Sr7H12Br2 (P-6, no. 174), electron carriers / HSE06 with spin–orbit coupling / maximum PF/τ at room temperature 8.0 ×10¹⁰ W/(m K² s) / maximum PF/τ at 600 K 24 ×10¹⁰ W/(m K² s) / maximum PF/τ at 900 K 33 ×10¹⁰ W/(m K² s)
Ni2MnGeO6 (R3, no. 146) / r2SCAN+U / root mean square atomic displacement (O, ∥ c, 298 K) 0.068 Å / root mean square atomic displacement (O, ⊥ c, 298 K) 0.062 Å
Ba3YRhO6 (R-3c, no. 167), positive charge carriers (holes) / r2SCAN with spin–orbit coupling (remark: The holes are so heavy that they may hop rather than move in bands, which the calculation assumes) / Seebeck coefficient α for a doping density of 1e+18/cm³ at 900 K 873 uV/K / Seebeck coefficient α for a doping density of 1e+19/cm³ at 900 K 675 uV/K / Seebeck coefficient α for a doping density of 1e+20/cm³ at 900 K 476 uV/K / Seebeck coefficient α for a doping density of 1e+21/cm³ at 900 K 279 uV/K
ZnCr2Te4 (Fd-3m) / HSE06 / high-frequency dielectric constant 11.5 / refr. index 3.40 / refractive index anisotropy (Δn) 0.000 / sub-gap reflectivity R 0.297 / high-frequency polarizability α∞ 33.9 Å³ per formula unit
ZnGa2SiAs4 (I-42m, no. 121), electron carriers / HSE06 with spin–orbit coupling / Seebeck coefficient α for a doping density of 1e+18/cm³ at room temperature -349 uV/K / Seebeck coefficient α for a doping density of 1e+19/cm³ at room temperature -167 uV/K / Seebeck coefficient α for a doping density of 1e+20/cm³ at room temperature -70 uV/K / Seebeck coefficient α for a doping density of 1e+21/cm³ at room temperature -43 uV/K
Ba2ZnBi2 (Ibam) / HSE06 with spin–orbit coupling / intrinsic Seebeck coefficient at room temperature with DOS scattering 75 uV/K / intrinsic Seebeck coefficient at 600 K with DOS scattering 64 uV/K / intrinsic Seebeck coefficient at 900 K with DOS scattering 55 uV/K
SmMoO4F (P2_1/c, no. 14), at T = 600 K / r2SCAN / median mean free path of heat-carrying phonons 8.6 nm / median phonon group velocity (heat-carrying modes) 2.3 km s⁻¹ / κ-weighted median phonon relaxation time 2.9 ps
Al4CON2 (I-42m, no. 121), electron carriers / r2SCAN with spin–orbit coupling / maximum PF/τ at room temperature 2.7 ×10¹⁰ W/(m K² s) / maximum PF/τ at 600 K 8.8 ×10¹⁰ W/(m K² s) / maximum PF/τ at 900 K 20 ×10¹⁰ W/(m K² s)
ZnO (P3m1), holes / HSE06 with spin–orbit coupling / maximum PF/τ at room temperature 13 ×10¹⁰ W/(m K² s) / maximum PF/τ at 600 K 35 ×10¹⁰ W/(m K² s) / maximum PF/τ at 900 K 57 ×10¹⁰ W/(m K² s)
MoAl5 (P6_322, no. 182), at T = 300 K / r2SCAN (remark: metallic, and in good metals electrons carry most of the heat; the lattice part leaves out scattering by electrons, so may be too high) / electronic heat conductivity λe at room temperature by the Wiedemann–Franz–Lorenz law 62 W/mK / κL 12 W/mK / monoisotopic lattice thermal conductivity 12 W/mK / lattice thermal conductivity of a polycrystal with 100 nm grains 8.3 W/mK / phonon thermal diffusivity 5.1 mm²/s / volumetric heat capacity at constant volume 2.39 MJ/(m³ K) / Cv-weighted anharmonic phonon linewidth as % of frequency 0.76
CaBi2O(BO3)2 (Pnma, no. 62) / r2SCAN and r2SCAN+rVV10 / maximum polar-mode LO frequency ωLO 1443 cm⁻¹
wurtz-kesterite Ag2FeSiS4, at T = 300 K / r2SCAN / median mean free path of heat-carrying phonons 25 nm / median phonon group velocity (heat-carrying modes) 1.7 km s⁻¹ / κ-weighted median phonon relaxation time 15 ps
CrNbO4 (C2/m, no. 12) / r2SCAN+U and HSE06 / high-frequency dielectric constant 4.53 / ionic contribution to the dielectric constant 8.58 / refr. index 2.13 / refractive index anisotropy (Δn) 0.088 / sub-gap reflectivity R 0.130 / high-frequency polarizability α∞ 9.69 Å³ per formula unit
In2S3 (I41md) / r2SCAN and r2SCAN+rVV10 (remark: signs depend on the cell's orientation) / ionic Pockels coefficient r33 -0.70 pm/V / ionic Pockels coefficient r51 -1.15 pm/V / ionic Pockels coefficient r13 -0.09 pm/V
Y4C3 (I-43d, no. 220), at T = 600 K / r2SCAN / median mean free path of heat-carrying phonons 2.1 nm / median phonon group velocity (heat-carrying modes) 2.3 km s⁻¹ / κ-weighted median phonon relaxation time 0.95 ps
La3CuSnS7 (P6_3, no. 173), at T = 600 K / r2SCAN / third-order force as a percentage of the second-order force for classical thermal displacements 27 / percent 4-phonon contribution to τ⁻¹ of heat-carrying phonons 12 / coherence contribution to lattice thermal conductivity in percent 21